Calculated properties

We ran r2SCAN on a vacancy of Ga next to interstitial F in wurtzite GaN (P63mc) (charge -2) (remark: such values missed their lab check, which had only other elements) and found that its initial-state contribution to the Ga 2p XPS binding-energy shift from the pristine crystal, averaged over 2 atoms 3.9 Å from the defect centre is -1.15 eV.
When Be on Ga's site in β-Ga2O3 (C2/m) (charge -1, on the Ga site with 4 O at 1.84 to 1.87 Å) is calculated with r2SCAN (remark: such values missed their lab check, which had only other elements), the initial-state contribution to the Ga 2p XPS binding-energy shift from the pristine crystal, averaged over 2 atoms 2.9 Å from the defect centre is -0.43 eV, the initial-state contribution to the Ga 2p XPS binding-energy shift from the pristine crystal, averaged over 4 atoms 3.2 Å from the defect centre is -0.34 eV, the Ga 2p EB(defective) − EB(pristine) in the initial-state picture for an atom 3.3 Å from the defect centre is -0.39 eV and the initial-state contribution to the Ga 2p XPS binding-energy shift from the pristine crystal, averaged over 2 atoms 3.4 Å from the defect centre is -0.41 eV.
We ran r2SCAN on the N_As–O_As pair in zincblende GaAs (F-43m) (charge +1) (remark: such values missed their lab check, which had only other elements; one k-point can split like atoms by about 0.3 eV) and found that its Ga 2p EB(defective) − EB(pristine) in the initial-state picture for an atom 1.8 Å from the defect centre is 1.19 eV, its initial-state contribution to the Ga 2p XPS binding-energy shift from the pristine crystal, averaged over 2 atoms 2.9 Å from the defect centre is 0.72 eV, its initial-state contribution to the Ga 2p XPS binding-energy shift from the pristine crystal, averaged over 2 atoms 3.0 Å from the defect centre is 0.69 eV, its Ga 2p EB(defective) − EB(pristine) in the initial-state picture for an atom 3.9 Å from the defect centre is 0.69 eV and its Ga 2p EB(defective) − EB(pristine) in the initial-state picture for an atom 4.2 Å from the defect centre is 0.62 eV.
We ran r2SCAN on the N_O–Sn_Ga pair in InGaZnO4 (P2/m) (Ga and Zn ordered in rows, charge 0, on the O site with 2 Ga at 1.88 to 2.15 Å and 2 Zn at 1.97 Å) (remark: such values missed their lab check, which had only other elements) and found that its Ga 2p EB(defective) − EB(pristine) in the initial-state picture for an atom 2.4 Å from the defect centre is -0.14 eV, its initial-state contribution to the Zn 2p XPS binding-energy shift from the pristine crystal, averaged over 2 atoms 2.4 Å from the defect centre is -0.02 eV, its initial-state contribution to the Zn 2p XPS binding-energy shift from the pristine crystal, averaged over 2 atoms 3.6 Å from the defect centre is -0.07 eV and its In 3d EB(defective) − EB(pristine) in the initial-state picture for an atom 4.6 Å from the defect centre is 0.07 eV.